Tl2Rb2S3 (C2/m, no. 12) was studied in r2SCAN+rVV10, where its hole mass mh at 30 degrees from [101] equals 0.55 m₀, its b-axis hole mass mh,b equals 1.5 m₀ and its hole mass mh at 11 degrees from [10−1] equals 25 m₀.
Sr8As5Br (I-4, no. 82) was studied in r2SCAN+rVV10, where its in-plane (ab) hole effective mass equals 0.77 m₀ and its hole effective mass along the c axis equals 1.1 m₀.
Within r2SCAN+rVV10, ZrSe2IBr (P-1, no. 2) is found to have a hole mass mh at 9 degrees from [01−1] of 1.1 m₀, a hole mass mh at 14 degrees from [101] of 1.7 m₀ and a hole mass mh at 18 degrees from [1−1−1] of 7.8 m₀.
C10H5ClO3 (P-1) was studied in r2SCAN+rVV10, where its hole mass mh at 11 degrees from [111] equals 9.1 m₀ and its hole mass mh at 21 degrees from [11−1] equals 24 m₀.
Within r2SCAN+rVV10, UCuFrSe3 (Cmcm, no. 63) is found to have a hole effective mass along the c axis of 3.5 m₀ and a hole mass along the a-axis of 4.8 m₀.
Within r2SCAN+rVV10, RuPb2Cl8 (C2/m, no. 12) is found to have a b-axis hole mass mh,b of 1.8 m₀, a mh* (3° from a) of 4.3 m₀ and a mh at 3° to the (001) plane normal of 21 m₀.
Fe4YGd3O12 (Pm, no. 6) was studied in r2SCAN+U, where its hole eff. mass (9° from c) equals 2.2 m₀, its hole effective mass at 9° from the a* axis equals 2.4 m₀ and its b-axis hole mass mh,b equals 2.5 m₀.
Within r2SCAN+rVV10, HfAc2Tl2S6 (C2/m, no. 12) is found to have a mh at 6° to the (001) plane normal of 0.33 m₀, a b-axis hole mass mh,b of 0.77 m₀ and a mh* (6° from a) of 1.3 m₀.
C16H16O2S (P-1) was studied in r2SCAN+rVV10, where its hole mass mh at 11 degrees from [10−1] equals 11 m₀ and its mh* (20° from a) equals 20 m₀.
Within DFT-r2SCAN, YLa3O6 (R-3, no. 148) is found to have an in-plane (ab) hole effective mass of 6.2 m₀ and a hole effective mass along the c axis of 16 m₀.
Within r2SCAN+rVV10, MgBr2·6H2O (C2/m, no. 12) is found to have a b-axis hole mass mh,b of 1.8 m₀ and a hole mass along the a-axis of 10 m₀.
Within r2SCAN+rVV10, CeLaO2I2 (P4mm, no. 99) is found to have an in-plane (ab) hole effective mass of 27 m₀.